compound & symmetry & system & method & result \\
\hline
Ti$_{3}$Fe$_{3}$CN$_{5}$ & P3m1 & - & HSE12s & calculated band gap E$_{g}$ 0.00 eV \\
YHCl$_{2}$ & P6$_{3}$/mmc & -0.5% [1-100] uniaxial strain & HSE06+D3(BJ) & calculated direct gap E$_{g}$,dir 5.348 eV; hole conductivity effective mass (directional harmonic mean) 1.437 m0; strain energy 0.169 meV per atom; uniaxial tensile stress (negative in compression) -0.579 GPa \\